PBE0-D3(BJ) on r2SCAN+rVV10 geometries run on amorphous As2Se3, reaction As-As + H2O → As-OH + H-As of one molecule with one As-As bond, mean over 3 typical bonds (remark: the same calculation in r2SCAN+rVV10 missed its lab check on reaction energies; a learned potential made the glass; many such bonds gave no path; at some sites the attacked bond doesn't fully break) finished: net reaction energy E_rxn (reference: molecule in vacuum and empty glass matrix, negative values favorable) = 1.01 eV
rev-vdW-DF2 run on CHCN adsorbed on Si-terminated CoSi2(111) finished: net QTAIM charge on the adsorbate = -1.39 e, ΔΦ upon adsorption (1 adsorbate per 1.12 nm²) = -0.10 eV, largest harmonic frequency of the adsorbed species = 3027 cm-1
r2SCAN+rVV10//rev-vdW-DF2 run on RuH2(PF3)4 adsorbed on Ru/Si-terminated CsCl-type RuSi(110) (remark: the same calculation in rev-vdW-DF2 missed its lab check on binding energies) finished: harmonic Gibbs free energy of adsorption at 10 Pa and 200 °C = 0.32 eV, harmonic Gibbs free energy of adsorption at 10 Pa and 300 °C = 0.63 eV, harmonic Gibbs free energy of adsorption at 10 Pa and 400 °C = 0.93 eV
r2SCAN+rVV10 run on a free-standing (111) film of 2 cation layers cut from polar orthorhombic (Pca21) Hf0.5Zr0.5O2, polar axis c, Hf and Zr in alternate planes, with 1 × (F⁻ added on the positive face and O replaced by F on the negative face) per 45 Å² cell (remark: not checked against measurements) finished: mean bond length of F bound to 1 cation (at the polarization's positive face) = 1.93 Å, mean Bader charge of F bound to 1 cation (at the polarization's positive face) = -0.71 e, mean cation–O bond length for 2-coordinate O on the positively polarized surface = 1.98 Å, avg. Bader charge of O (CN = 2, +P surface) = -1.23 e, mean cation–O bond length for 3-coordinate O on the positively polarized surface = 2.16 Å, avg. Bader charge of O (CN = 3, +P surface) = -1.32 e
transition-state theory on rev-vdW-DF2//r2SCAN+rVV10 run on β-ZrF4(100) with one added ZrF4 unit, ligand transfer F* + Al(CH3)3 → CH3* + AlF(CH3)2, which hands CH3 to the added Zr atom (originally bonded to 6 F), 1.54 nm² cell (remark: r2SCAN+rVV10 missed its lab check on barriers; a lower path may exist; the products lie above the transition state) finished: log10 k (k in s⁻¹) at 150 °C, starting from the adsorbed state = 6.4, log10 k (k in s⁻¹) at 250 °C, starting from the adsorbed state = 7.6, log10 k (k in s⁻¹) at 350 °C, starting from the adsorbed state = 8.5
a collision-limit estimate on ωB97M(2)//PBE0-D3(BJ) run on gas-phase reaction Si(OH)(OtBu)3 → Si(OH)(OtBu)2 + OtBu (remark: not checked against measurements) finished: upper-bound log10 k(p→∞) at 200 °C, with k in s⁻¹ = -37.3, upper-bound log10 k(p→∞) at 300 °C, with k in s⁻¹ = -27.1, upper-bound log10 k(p→∞) at 400 °C, with k in s⁻¹ = -19.9
HSE06 hybrid DFT run on substitutional Sb on the Se site in freestanding 2H-MoSe2 monolayer finished: favoured charge state q for E_F in the middle of the gap = -1 e, highest accessible stable charge state q = 0.00 e, lowest accessible stable charge state q = -1 e
rev-vdW-DF2 run on the reaction MoOCl4* → MoOCl3* + Cl* on Mo(110) precovered with 8.0 Cl per nm², 1.12 nm² cell (remark: this method missed its lab check on clean surfaces' barriers; the layer rearranges into a higher form than its reference, and a lower one may exist; only an estimate, as no saddle converged; it binds differently on the clean surface; the clean surface's value is doubtful) finished: ΔΔE_TS (covered − clean, each vs. gas phase) = 4.99 eV